{"formula": "antipolar orthorhombic (Pbca) ZrO2 with Y on 12.5% of the cation sites, Ti on 6.25% of the cation sites and compensating vacancies on 3.12% of the O sites", "case": "stress-free, one quasi-random Zr26Y4Ti2O62 cell", "xc": "r2SCAN+rVV10", "remark": "not checked against measurements; the polar phase is strongly distorted", "energy relative to the polar Pca21 phase [meV per formula unit]": -2.5}
{"formula": "antipolar orthorhombic (Pbca) HfO2 with Y on 12.5% of the cation sites and compensating vacancies on 3.12% of the O sites, with the dopants filling adjacent cation planes in turn, normal to the polar phase's a axis", "case": "stress-free, Hf28Y4O62 cell", "xc": "r2SCAN+rVV10", "remark": "not checked against measurements", "energy relative to the polar Pca21 phase [meV per formula unit]": -9.2}